First-principles data

- amorphous 1:4:1 indium-gallium-zinc oxide, O atom (bonded to 3 Ga; 3.16 Å from the defect) at an O vacancy holding two H (charge +2; as one H on metal and a hydroxyl; the missing O was bonded to 1 In, 1 Ga and 1 Zn; nearest metals Ga at 2.0 Å, In at 2.2 Å, Zn at 2.2 Å, Ga at 3.2 Å and Ga at 3.8 Å): LAK on r2SCAN geometries (remark: such values missed their lab check; a learned potential made the glass) quadrupole coupling C_Q of ¹⁷O 5.75 MHz
- amorphous ternary oxide containing indium and gallium in a mole ratio of 1 to 5, O atom (bonded to 3 Ga; 2.87 Å from the defect) at an O vacancy holding one H (charge +1; as H on metal; the missing O was bonded to 3 Ga; nearest metals Ga at 1.9 Å, Ga at 2.1 Å, Ga at 2.4 Å, Ga at 3.4 Å and Ga at 3.6 Å): LAK on r2SCAN geometries (remark: such values missed their lab check; a learned potential made the glass; includes a lasting rearrangement of the glass) quadrupole coupling C_Q of ¹⁷O 3.51 MHz